Simulation summary

HF/Ru(0001); r²SCAN+rVV10//rev-vdW-DF2 (remark: the same calculation in rev-vdW-DF2 missed its lab check on binding energies); harmonic free energy of adsorption at 10 Pa (200 °C) 0.61 eV; harmonic free energy of adsorption at 10 Pa (300 °C) 0.79 eV; harmonic free energy of adsorption at 10 Pa (400 °C) 0.98 eV
Ir(MeCp)(cod) adsorbed on Ir(111), cod: 1,5-cyclooctadiene; optB88-vdW//rev-vdW-DF2 (remark: the same calculation in rev-vdW-DF2 missed its lab check on binding energies); harmonic free energy of adsorption at 10 Pa (200 °C) -0.03 eV; harmonic free energy of adsorption at 10 Pa (300 °C) 0.26 eV; harmonic free energy of adsorption at 10 Pa (400 °C) 0.55 eV
PH3 on the Ru/Si-terminated CsCl-type RuSi(110) surface; r²SCAN+rVV10//rev-vdW-DF2 (remark: the same calculation in rev-vdW-DF2 missed its lab check on binding energies; some starts fell apart, so it may be short-lived); harmonic free energy of adsorption at 10 Pa (200 °C) -0.44 eV; harmonic free energy of adsorption at 10 Pa (300 °C) -0.21 eV; harmonic free energy of adsorption at 10 Pa (400 °C) 0.01 eV
adsorbed SiHI3 on the silicon-terminated (210) surface of TiSi (indexed with b < c < a); RPBE//rev-vdW-DF2 (remark: the same calculation in rev-vdW-DF2 missed its lab check on binding energies; an adsorbate has partly split; some starts fell apart, so it may be short-lived); harmonic free energy of adsorption at 10 Pa (200 °C) 0.82 eV; harmonic free energy of adsorption at 10 Pa (300 °C) 1.08 eV; harmonic free energy of adsorption at 10 Pa (400 °C) 1.34 eV
AlCpCl2 adsorbed on Al/Rh-terminated RhAl(110); r²SCAN+rVV10//rev-vdW-DF2 (remark: the same calculation in rev-vdW-DF2 missed its lab check on binding energies); harmonic free energy of adsorption at 10 Pa (200 °C) -1.55 eV; harmonic free energy of adsorption at 10 Pa (300 °C) -1.25 eV; harmonic free energy of adsorption at 10 Pa (400 °C) -0.95 eV
CHCCHCO/Co(0001); RPBE//rev-vdW-DF2 (remark: the same calculation in rev-vdW-DF2 missed its lab check on binding energies); harmonic free energy of adsorption at 10 Pa (200 °C) -0.77 eV; harmonic free energy of adsorption at 10 Pa (300 °C) -0.45 eV; harmonic free energy of adsorption at 10 Pa (400 °C) -0.14 eV
Al(Me-amd)Cl2 on Al3Sc(111), mixed Al/Sc termination, Me-amd: N,N'-dimethylacetamidinate; r²SCAN+rVV10//rev-vdW-DF2 (remark: the same calculation in rev-vdW-DF2 missed its lab check on binding energies; a pose with a barely broken bond is lower; some starts fell apart, so it may be short-lived); harmonic free energy of adsorption at 10 Pa (200 °C) 0.04 eV; harmonic free energy of adsorption at 10 Pa (300 °C) 0.35 eV; harmonic free energy of adsorption at 10 Pa (400 °C) 0.65 eV
SiBr3CH3 adsorbed on Mo/Si-terminated tetragonal MoSi2(110); optB88-vdW//rev-vdW-DF2 (remark: the same calculation in rev-vdW-DF2 missed its lab check on binding energies); harmonic free energy of adsorption at 10 Pa (200 °C) -1.00 eV; harmonic free energy of adsorption at 10 Pa (300 °C) -0.73 eV; harmonic free energy of adsorption at 10 Pa (400 °C) -0.47 eV
adsorbate cyclo[CH2CH2CH2CHCH] on an IrAl(110) slab with Al and Ir both in the terminating layer; optB88-vdW//rev-vdW-DF2 (remark: the same calculation in rev-vdW-DF2 missed its lab check on binding energies); harmonic free energy of adsorption at 10 Pa (200 °C) 0.04 eV; harmonic free energy of adsorption at 10 Pa (300 °C) 0.32 eV; harmonic free energy of adsorption at 10 Pa (400 °C) 0.60 eV
CH4 adsorption on Ni-terminated δ-Ni2Si(100), axes ordered b < a < c; r²SCAN+rVV10//rev-vdW-DF2 (remark: the same calculation in rev-vdW-DF2 missed its lab check on binding energies); harmonic free energy of adsorption at 10 Pa (200 °C) 0.54 eV; harmonic free energy of adsorption at 10 Pa (300 °C) 0.72 eV; harmonic free energy of adsorption at 10 Pa (400 °C) 0.89 eV
HF adsorbate on the Ni/Si-terminated NiSi(111) facet; rev-vdW-DF2 (remark: this method missed its lab check on binding energies); harmonic free energy of adsorption at 10 Pa (200 °C) 0.70 eV; harmonic free energy of adsorption at 10 Pa (300 °C) 0.88 eV; harmonic free energy of adsorption at 10 Pa (400 °C) 1.07 eV
HCHO adsorbed on Si-terminated Mo5Si3(110); optB88-vdW//rev-vdW-DF2 (remark: the same calculation in rev-vdW-DF2 missed its lab check on binding energies); harmonic free energy of adsorption at 10 Pa (200 °C) -0.54 eV; harmonic free energy of adsorption at 10 Pa (300 °C) -0.27 eV; harmonic free energy of adsorption at 10 Pa (400 °C) 0.00 eV
CH3F adsorbed on Si-terminated t-WSi2(112); optB88-vdW//rev-vdW-DF2 (remark: the same calculation in rev-vdW-DF2 missed its lab check on binding energies); harmonic free energy of adsorption at 10 Pa (200 °C) 0.70 eV; harmonic free energy of adsorption at 10 Pa (300 °C) 0.89 eV; harmonic free energy of adsorption at 10 Pa (400 °C) 1.07 eV
MoO2I2 adsorbed on Si-terminated Mo3Si(110); RPBE//rev-vdW-DF2 (remark: the same calculation in rev-vdW-DF2 missed its lab check on binding energies); harmonic free energy of adsorption at 10 Pa (200 °C) -0.27 eV; harmonic free energy of adsorption at 10 Pa (300 °C) 0.04 eV; harmonic free energy of adsorption at 10 Pa (400 °C) 0.34 eV
HMe-amd adsorbed on Rh(111), HMe-amd: N,N'-dimethylacetamidine; r²SCAN+rVV10//rev-vdW-DF2 (remark: the same calculation in rev-vdW-DF2 missed its lab check on binding energies; the slab's lower magnetic state isn't used); harmonic free energy of adsorption at 10 Pa (200 °C) -0.83 eV; harmonic free energy of adsorption at 10 Pa (300 °C) -0.51 eV; harmonic free energy of adsorption at 10 Pa (400 °C) -0.19 eV
surface-bound CH3C(CH3)NH on aluminum-terminated Al3Ta(110); optB88-vdW//rev-vdW-DF2 (remark: the same calculation in rev-vdW-DF2 missed its lab check on binding energies); harmonic free energy of adsorption at 10 Pa (200 °C) -0.03 eV; harmonic free energy of adsorption at 10 Pa (300 °C) 0.22 eV; harmonic free energy of adsorption at 10 Pa (400 °C) 0.47 eV